DFT results

- Ba2PCl in R-3m: r2SCAN+rVV10 mean Ba Bader volume 29.8 Å3, mean P Bader volume 43.0 Å3, mean Cl Bader volume 36.6 Å3